Computed values

P-3m1 Li2CeP2(0001) on Fm-3m MgO(100) by r²SCAN+rVV10 -> work of separation 0.528 J/m², shortest distance across 2.03 Å, interface dipole 0.133 eV
SrAg5 (0001) deposited on AlInP2 (100) [zincblende (110)] by r²SCAN+rVV10 (remark: this method failed a lab check: work of separation) -> work of separation 1.36 J/m²
KMgH3 (110) deposited on MoSe2 (0001), coincidence cell 2 by r²SCAN+rVV10 -> work of separation 0.248 J/m², shortest distance across 2.85 Å, interface dipole -0.258 eV
P4/nmm Ta2Se(001) on F-43m CdSe(110) by r²SCAN+rVV10 (remark: this method failed a lab check: work of separation) -> work of separation 0.289 J/m²
MgPSe3 (0001) deposited on SrMg2N2 (0001) by r²SCAN+rVV10 -> work of separation 0.465 J/m², shortest distance across 2.86 Å, interface dipole 0.375 eV
P-3m1 CaMg2Sb2(0001) on R-3m GeSb2Te4(0001) by r²SCAN+rVV10 -> work of separation 0.395 J/m², shortest distance across 2.92 Å, interface dipole -0.0891 eV
Sr2GeSe4 (010) deposited on Ba2ZrS4 (001) by r²SCAN+rVV10 -> work of separation 0.450 J/m², shortest distance across 2.75 Å, interface dipole -0.192 eV
K2S3 (100) deposited on Si (100) by r²SCAN+rVV10 -> work of separation 1.06 J/m², shortest distance across 2.23 Å, interface dipole -0.593 eV
In (110) deposited on FeNi (001) by r²SCAN+rVV10 -> work of separation 2.72 J/m², shortest distance across 2.51 Å, contact potential -0.466 eV
Fm-3m LiBr(110) on Cmc21 Rb2S3(100), fit 3 by r²SCAN+rVV10 -> work of separation 0.410 J/m², shortest distance across 2.45 Å, interface dipole 0.347 eV
SrHCl (001) deposited on tetragonal GeO2 (100) by r²SCAN+rVV10 -> work of separation 0.205 J/m², shortest distance across 3.09 Å, interface dipole 0.0138 eV
Cmc21 Sr2Nb2O7(010) on P-4m2 InGaAs2(100) [zincblende (110)] by r²SCAN+rVV10 -> work of separation 0.801 J/m², shortest distance across 2.32 Å, interface dipole -1.44 eV
Nb (100) deposited on cubic TaN (100) by r²SCAN+rVV10 -> work of separation 3.01 J/m², shortest distance across 2.22 Å, contact potential 0.509 eV
Ag (111) deposited on Nb5Te4 (100) by r²SCAN+rVV10 -> work of separation 0.531 J/m², shortest distance across 2.71 Å, contact potential 0.492 eV
Pnma NdScO3(101) on F-43m GaAs(100), fit 2 by r²SCAN+rVV10 -> work of separation 1.54 J/m², shortest distance across 1.85 Å, interface dipole -1.72 eV
P213 ZrOS(110) on R-3m RbLuO2(0001) by r²SCAN+rVV10 -> work of separation 0.367 J/m², shortest distance across 2.99 Å, interface dipole 2.55 eV
PdAs2 (110) deposited on LaPb3 (110) by r²SCAN+rVV10 -> work of separation 1.73 J/m², shortest distance across 2.79 Å, contact potential 1.53 eV
NbTe4 (100) deposited on V3B4 (001) by r²SCAN+rVV10 -> work of separation 2.18 J/m², shortest distance across 2.57 Å, contact potential 0.788 eV
bcc W (110) deposited on MoP (10-11), coincidence cell 4 by r²SCAN+rVV10 -> work of separation 4.92 J/m², shortest distance across 2.46 Å, contact potential 0.606 eV
Sc2C (01-11) deposited on Ru2Si (001) by r²SCAN+rVV10 -> work of separation 3.27 J/m², shortest distance across 2.02 Å, contact potential -1.55 eV
Al (100) deposited on NaHoS2 (10-14) by r²SCAN+rVV10 (remark: this method failed a lab check: work of separation) -> work of separation 0.642 J/m²
MoSi2 (001) deposited on Ba3V2O8 (01-12) by r²SCAN+rVV10 (remark: this method failed a lab check: work of separation) -> work of separation 1.04 J/m²
CrB4 (001) deposited on KInTe2 (100) by r²SCAN+rVV10 (remark: this method failed a lab check: work of separation) -> work of separation 1.27 J/m²
Pt (100) deposited on ScSb (100) by r²SCAN+rVV10 -> work of separation 3.33 J/m², shortest distance across 2.55 Å, contact potential 1.52 eV